rhombohedral ordered In0.25Al0.75N (R3m) by DD-RSH-CAM → calculated smallest direct gap 2.980 eV